Computed values

When Al_Ru at the Σ3 (112)[1-10] STGB in CsCl-type RuAl (substituting for Ru 1.3 Å from the boundary plane, one antisite atom per 0.87 nm²) is calculated with DFT (r2SCAN) (remark: not checked against measurements; the host has moments that may be an artifact), the segregation energy from a substitutional site in bulk RuAl (negative if bound) is -0.64 eV.
When Ru substituting for Al at the coincidence interface of RuAl(110) with Ti-terminated TiN(111) (one antisite atom per 1.64 nm², matched at 13:21 surface cells, rotated by 11.3°, TiN strained by 1.7% and -1.2%) is calculated with DFT (PBEsol) (remark: not checked against measurements; an idealized interface, with no sites tried inside the TiN), the segregation energy from a substitutional site in bulk RuAl (negative if bound) (most stable site) is -0.73 eV.
When S on the Al site at the coincidence interface between RuAl(110) and Si-terminated 3C-SiC(111) (substituting on the most compressed Al site, one solute atom per 1.64 nm², matched at 13:20 surface cells, rotated by 16.1°, SiC strained by 0.8% and -1.3%) is calculated with DFT (r2SCAN) (remark: not checked against measurements; an idealized interface, with no sites tried inside the SiC; the host has moments that may be an artifact), the segregation energy from a substitutional site in bulk RuAl (negative if bound) is -0.02 eV.
When Ti substituting for Al at the metastable form of the coincidence interface of RuAl(110) with O-terminated α-quartz SiO2(0001) (one solute atom per 1.26 nm², matched at 10:6 surface cells, rotated by 0°, SiO2 strained by 1.1% and -1%) is calculated with DFT (PBEsol) (remark: not checked against measurements; an idealized interface, with no sites tried inside the SiO2; the partner has distorted; the clean interface may be only metastable; the interface was relaxed in a higher electronic state), the segregation energy from a substitutional site in bulk RuAl (negative if bound) (most stable site) is -0.04 eV.